According to DFT-r2SCAN, B4Ta2V(017) surface (space group Immm, No. 71) has a work function of 4.24 eV.
According to r2SCAN+rVV10, against HSE06's band edges, hydrogen in an interstitial position in AlBa3Bi3 (space group Cmce, No. 64) has an E_C − E_D of 0.55 eV, an energy of the defect's acceptor level (E_VBM = 0) of 0.21 eV, a min(E_T − E_V, E_C − E_T) for the deepest defect level of 0.21 eV and a formation energy of H_i⁺ at the VBM of 0.92 eV.
At the r2SCAN+rVV10 level, paratellurite (tellurium dioxide) shows a mass per unit volume of 6.06 g/cm³, an E_hull (compound itself excluded from the hull) of -64 meV/atom and a cohesive energy of 3.85 eV per atom. Measurements on it find a density of 5.99 g/cm³ (tetragonal, 298 K, X-ray density) and a cohesive energy of 3.57 eV per atom (heats of formation).
At the DFT-r2SCAN level, P6Pt4Sr (space group P2_1/c, No. 14) shows an energy cost of the most favourable interchange of two atoms of different species of 3.90 eV.